DFT results

Ni3PtAl4 [R3, no. 146] was studied in r2SCAN, where its volume-specific absorption cross-section σ_abs/V of a small sphere in H₂O (400–700 nm) equals 12 μm²/μm³ and its volume-specific absorption cross-section σ_abs/V of a small sphere in H₂O (700–1350 nm) equals 5.1 μm²/μm³.

Ba3Mn2WO9 [P-3m1, no. 164] was studied in r2SCAN+U, where its volume equals 13.2 A^3/atom.

La2Ni4InAs3 [P-4m2, no. 115] was studied in r2SCAN, where its volume equals 17.7 A^3/atom.

Ba3Mg4Zn4 [Immm, no. 71] was studied in r2SCAN, where its electronic DOS at the Fermi energy equals 0.72 per eV per atom.

CaC2O4N4H6 [P21/c, no. 14] was studied in r2SCAN+rVV10, where its formation energy from the elements equals -0.92 eV/atom.

The Mössbauer hyperfine parameters of 151Eu in EuBiO2(NO3) [Cm, no. 8] was studied in r2SCAN, where its Eu isomer shift relative to EuF3 equals -8.8 mm/s.

Within r2SCAN, LaFe2Ga2C [P4/mmm] is found to have a real part of the dielectric function at 633 nm of 2.0 and an imaginary permittivity ε″ at 633 nm of 20.

Mg5Cu [C2/m, no. 12] was studied in r2SCAN, where its V_zz at the Cu nucleus equals 0.60 ×10²¹ V/m², its electric field gradient asymmetry η at the copper nucleus equals 0.56, its modulus of the copper nuclear quadrupole coupling e²Qq/h equals 3.17 MHz and its maximum copper nuclear quadrupole resonance (NQR) frequency equals 1.67 MHz.